At the r2SCAN+rVV10 level, the band of the Hf-O stretch of OH bonded to Hf (mixed with the bend of OH bonded to Hf; the lower in wavenumber of 2 such; one mode per cell) at the reacting site before the step Hf-O-H* + SiMe3(NMe2) → Hf-O-SiMe3* + HNMe2 (earlier: HfCl4 binds at O-H and loses Cl as HCl, then H2O replaces the grafted group's Cl with OH, releasing HCl (three times)) on alpha-cristobalite SiO₂ (101) surface carrying 4.9 × 10¹⁴ single silanols/cm² (1.6 nm² surface cell) (remark: not checked against measurements; less sure, as it couples to atoms that were held) shows an IR intensity per cell with the field normal to the surface of 0.3 km/mol.